Calculated properties

According to a learned potential, harmonic, on a structure that the potential relaxed and DFT didn't, Co₂₀CrTa₂B₆ [Fm-3m, No. 225] has a minimum optical mode frequency at Γ from a machine-learning force field (MLFF, imaginary modes negative) of 108 cm⁻¹, a maximum phonon frequency at Γ from a machine-learned interatomic potential (no NAC) of 581 cm⁻¹, a phonon ω_min over cell-doubling q (ML potential, < 0 if imaginary) of 87 cm⁻¹, a MLIP minimum phonon frequency ω_min (negative if imaginary, otherwise 0) of 0 cm⁻¹, a highest phonon wavenumber calculated with a machine-learning force field of 584 cm⁻¹ and a first moment of the normalised phonon DOS from a machine-learned potential of 286 cm⁻¹.
According to a learned potential, harmonic, on a structure that the potential relaxed and DFT didn't, Pb₃GaInTl [Pmmn, No. 59] has a minimum optical mode frequency at Γ from a machine-learning force field (MLFF, imaginary modes negative) of -17 cm⁻¹, a maximum phonon frequency at Γ from a machine-learned interatomic potential (no NAC) of 154 cm⁻¹, a phonon ω_min over cell-doubling q (ML potential, < 0 if imaginary) of -52 cm⁻¹, a MLIP minimum phonon frequency ω_min (negative if imaginary, otherwise 0) of -52 cm⁻¹ and a highest phonon wavenumber calculated with a machine-learning force field of 157 cm⁻¹.
According to a learned potential, harmonic, on a structure that the potential relaxed and DFT didn't, YBaK₂Se₃I [P2₁/m, No. 11] has a minimum optical mode frequency at Γ from a machine-learning force field (MLFF, imaginary modes negative) of 42 cm⁻¹, a maximum phonon frequency at Γ from a machine-learned interatomic potential (no NAC) of 201 cm⁻¹, a phonon ω_min over cell-doubling q (ML potential, < 0 if imaginary) of 22 cm⁻¹, a MLIP minimum phonon frequency ω_min (negative if imaginary, otherwise 0) of 0 cm⁻¹, a highest phonon wavenumber calculated with a machine-learning force field of 221 cm⁻¹ and a first moment of the normalised phonon DOS from a machine-learned potential of 113 cm⁻¹.
At the a learned potential, harmonic, on a structure that the potential relaxed and DFT didn't level, RbBiO3 [Pm-3m] shows a minimum optical mode frequency at Γ from a machine-learning force field (MLFF, imaginary modes negative) of 119 cm⁻¹, a maximum phonon frequency at Γ from a machine-learned interatomic potential (no NAC) of 545 cm⁻¹, a phonon ω_min over cell-doubling q (ML potential, < 0 if imaginary) of 47 cm⁻¹, a MLIP minimum phonon frequency ω_min (negative if imaginary, otherwise 0) of 0 cm⁻¹, a highest phonon wavenumber calculated with a machine-learning force field of 686 cm⁻¹ and a first moment of the normalised phonon DOS from a machine-learned potential of 236 cm⁻¹.
According to a learned potential, harmonic, on a structure that the potential relaxed and DFT didn't, NbZrSr₂O₆ [C2/m, No. 12] has a minimum optical mode frequency at Γ from a machine-learning force field (MLFF, imaginary modes negative) of 67 cm⁻¹, a maximum phonon frequency at Γ from a machine-learned interatomic potential (no NAC) of 747 cm⁻¹, a phonon ω_min over cell-doubling q (ML potential, < 0 if imaginary) of -62 cm⁻¹, a MLIP minimum phonon frequency ω_min (negative if imaginary, otherwise 0) of -62 cm⁻¹ and a highest phonon wavenumber calculated with a machine-learning force field of 747 cm⁻¹.
According to a learned potential, harmonic, on a structure that the potential relaxed and DFT didn't, TaHfN₂ [P6₃/mmc, No. 194] has a minimum optical mode frequency at Γ from a machine-learning force field (MLFF, imaginary modes negative) of 89 cm⁻¹, a maximum phonon frequency at Γ from a machine-learned interatomic potential (no NAC) of 635 cm⁻¹, a phonon ω_min over cell-doubling q (ML potential, < 0 if imaginary) of 51 cm⁻¹, a MLIP minimum phonon frequency ω_min (negative if imaginary, otherwise 0) of 0 cm⁻¹, a highest phonon wavenumber calculated with a machine-learning force field of 635 cm⁻¹ and a first moment of the normalised phonon DOS from a machine-learned potential of 341 cm⁻¹.
According to a learned potential, harmonic, on a structure that the potential relaxed and DFT didn't, SF₇B [P2₁3, No. 198] has a minimum optical mode frequency at Γ from a machine-learning force field (MLFF, imaginary modes negative) of 36 cm⁻¹, a maximum phonon frequency at Γ from a machine-learned interatomic potential (no NAC) of 1218 cm⁻¹, a phonon ω_min over cell-doubling q (ML potential, < 0 if imaginary) of 21 cm⁻¹, a MLIP minimum phonon frequency ω_min (negative if imaginary, otherwise 0) of 0 cm⁻¹, a highest phonon wavenumber calculated with a machine-learning force field of 1239 cm⁻¹ and a first moment of the normalised phonon DOS from a machine-learned potential of 436 cm⁻¹.
At the a learned potential, harmonic, on a structure that the potential relaxed and DFT didn't level, AlMg₂Na₂P₃O₁₂ [C2, No. 5] (element: Na) shows a minimum optical mode frequency at Γ from a machine-learning force field (MLFF, imaginary modes negative) of 69 cm⁻¹, a maximum phonon frequency at Γ from a machine-learned interatomic potential (no NAC) of 1195 cm⁻¹, a phonon ω_min over cell-doubling q (ML potential, < 0 if imaginary) of 16 cm⁻¹ and a highest phonon wavenumber calculated with a machine-learning force field of 1232 cm⁻¹.